Formula & Space group & System & Method & Mean outward shift of the defect site's first shell of neighbours [Å] & Largest shift of a host atom [Å] \\
\hline
ordered Ta$_{1.5}$Nb$_{0.5}$O$_5$ & Amm2 & neutral oxygen vacancy (site 4 of 6), simulation box of 28 atoms & DFT (PBE) & 0.420 & 0.789 \\
Mg2CdZn3Se6 & P3m1 & neutral Mg vacancy (site 1 of 2), 36-atom cell & DFT (PBEsol) & -0.207 & 0.228 \\